bare Mo(110) versus amorphous SiO2 with 4.1 OH per nm², initial uptake of dicarbonyl(methylcyclopentadienyl)(nitrosyl)molybdenum after the inhibitor acetylacetone (enol) (100 Pa; a layer with a one-molecule gap in each cell wherever it stays), precursor at 10 Pa by transition-state theory on r2SCAN+rVV10 (no better than guessing on published processes) (remark: this method missed its lab check on sticking probabilities; first steps on ideal surfaces, not a film's selectivity; one patch of a glass that a learned potential made; the slab has a lower form; this approach missed its lab check on selectivity; uptake on Mo(110) may be too high) -> log10 uptake rate on Mo(110) minus log10 uptake rate on SiO2 at 150 °C 13.4, log10 uptake rate on Mo(110) minus log10 uptake rate on SiO2 at 250 °C 11.8, log10 uptake rate on Mo(110) minus log10 uptake rate on SiO2 at 350 °C 10.7